When Ba<sub>6</sub>SiGeO<sub>10</sub> [I-42m] ((110) in-plane biaxial strain of +1%) is calculated with PBEsol, the energy difference ΔE with respect to the unstrained lattice is 1.304 meV per atom and the ⟨σ<sub>∥</sub>⟩ (tension positive) is 1.352 GPa.
We ran PBEsol on YSc<sub>2</sub>GaN<sub>4</sub> [C2/m] (ε_[001] = -1.2%, uniaxial) and found that its calculated band gap is 0.33 eV.